First-principles data

According to r2SCAN meta-GGA, Cu8Cd3AlSn3MoSe12S4 (Pm) has a mass density of 5.40 g/cm^3 and a cohesive energy per atom of 3.43 eV/atom.
According to r2SCAN meta-GGA, Ba6Sr7Hg(O2)14 (P-1) has a mass density of 5.28 g/cm^3 and a cohesive energy per atom of 4.41 eV/atom.